{"formula": "bixbyite indium oxide", "sg": "Ia-3", "case": "Cd_{In} center, In site with C2 symmetry, charge state -1, free-carrier scattering neglected", "xc": "PBEsol (partly with r2SCAN force constants) + T-matrix and Boltzmann transport", "remark": "the same calculation in r2SCAN missed its lab check on dopants that give free carriers; the defect's scattering is probably a little low", "κph (T = 300 K, n_def = 1 × 10¹⁷ cm⁻³) [W m-1 K-1]": 12.8, "lattice thermal conductivity at room temperature for a defect concentration of 1 × 10¹⁸ cm⁻³ [W m-1 K-1]": 12.8, "phonon thermal conductivity at room temperature and a defect density of 1 × 10¹⁹ cm⁻³ [W m-1 K-1]": 12.7, "300 K lattice thermal conductivity at a defect density of 1E20 cm-3 [W m-1 K-1]": 12.3, "phonon thermal conductivity at room temperature and a defect density of 1 × 10²¹ cm⁻³ [W m-1 K-1]": 10.1}
{"formula": "gallium nitride (GaN)", "case": "La_{Ga} center, q = +1, S = 1/2, n_def = 1 × 10²⁰ cm⁻³, no scattering by free electrons or holes", "xc": "r2SCAN + T-matrix and Boltzmann transport", "remark": "this method missed its lab check on dopants that give free carriers; the defect's scattering is probably a little low; leaves out scattering by the defect's spin or reorientation; rough, as its electronic state depends on the k-points; sensitive to a small gap between the defect's levels", "in-plane (⊥ c) lattice thermal conductivity at room temperature [W m-1 K-1]": 67.6, "c-axis lattice thermal conductivity κL at room temperature [W m-1 K-1]": 68.5}
{"formula": "zinc-blende InAs", "sg": "F-43m", "case": "Br on As's site, charge +2, no free-carrier scattering, 1e20 defects/cm³", "xc": "PBEsol (partly with r2SCAN force constants) + T-matrix and Boltzmann transport", "remark": "the same calculation in r2SCAN missed its lab check on dopants that give free carriers; the host's gap nearly or wholly closes in this functional", "lattice thermal conductivity at room temperature with defect scattering from the mass difference only [W m-1 K-1]": 20.8}
{"formula": "rhombohedral indium gallium zinc oxide (ZnInGaO4)", "sg": "R3m", "case": "Re_{In} center, ordered host, defect charge +1, spin moment 3 μB per defect, carrier scattering of phonons omitted, defect density 1E20/cm³, direction-averaged", "xc": "r2SCAN + T-matrix and Boltzmann transport", "remark": "this method missed its lab check on dopants that give free carriers; the defect's scattering is probably a little low; leaves out scattering by the defect's spin or reorientation; the real, disordered material conducts heat much less well", "300 K lattice thermal conductivity with phonon MFPs boundary-limited to 20 nm [W m-1 K-1]": 5.46, "300 K lattice thermal conductivity with phonon MFPs boundary-limited to 100 nm [W m-1 K-1]": 9.61, "300 K lattice thermal conductivity with phonon MFPs boundary-limited to 1000 nm [W m-1 K-1]": 16.0}
{"formula": "monoclinic zirconia", "case": "As_{Zr} center, defect charge -1, excluding free-carrier scattering, n_def = 1×10²⁰ cm⁻³, cell with a < b < c", "xc": "HSE06 (partly with r2SCAN force constants) + T-matrix and Boltzmann transport", "remark": "the same calculation in r2SCAN missed its lab check on dopants that give free carriers; the defect's scattering is probably a little low; the host's anharmonic force constants fit less well than usual", "lattice thermal conductivity along the b axis at room temperature [W m-1 K-1]": 10.6}
{"formula": "cubic carbon (C)", "sg": "Fd-3m", "case": "Ba_{C} center, q = +2, 2S = 2, no scattering by free electrons or holes", "xc": "HSE06 (partly with r2SCAN force constants) + T-matrix and Boltzmann transport", "remark": "the same calculation in r2SCAN missed its lab check on dopants that give free carriers; leaves out scattering by the defect's spin or reorientation; from a small supercell, whose images affect the defect strongly", "κph (T = 300 K, n_def = 1 × 10¹⁷ cm⁻³) [W m-1 K-1]": 2570, "lattice thermal conductivity at room temperature for a defect concentration of 1 × 10¹⁸ cm⁻³ [W m-1 K-1]": 2330, "phonon thermal conductivity at room temperature and a defect density of 1 × 10¹⁹ cm⁻³ [W m-1 K-1]": 1450, "300 K lattice thermal conductivity at a defect density of 1E20 cm-3 [W m-1 K-1]": 407}
{"formula": "wurtzite AlN", "sg": "P63mc", "case": "interstitial As, neutral, 1 unpaired electron, 1e20 defects/cm³, averaged over directions", "xc": "r2SCAN + T-matrix and Boltzmann transport", "remark": "this method missed its lab check; leaves out scattering by the defect's spin or reorientation", "300 K lattice thermal conductivity with phonon MFPs boundary-limited to 20 nm [W m-1 K-1]": 24.2, "300 K lattice thermal conductivity with phonon MFPs boundary-limited to 100 nm [W m-1 K-1]": 43.5, "300 K lattice thermal conductivity with phonon MFPs boundary-limited to 1000 nm [W m-1 K-1]": 63.0}
{"formula": "germanium (Ge)", "case": "B_{i} center, -1 charge state, 1 × 10²⁰ defects per cm³, excluding phonon scattering by free carriers", "xc": "r2SCAN + T-matrix and Boltzmann transport", "remark": "this method missed its lab check on dopants that give free carriers; rough, as its electronic state depends on the k-points", "300 K lattice thermal conductivity with phonon MFPs boundary-limited to 20 nm [W m-1 K-1]": 5.96, "300 K lattice thermal conductivity with phonon MFPs boundary-limited to 100 nm [W m-1 K-1]": 10.3, "300 K lattice thermal conductivity with phonon MFPs boundary-limited to 1000 nm [W m-1 K-1]": 15.7}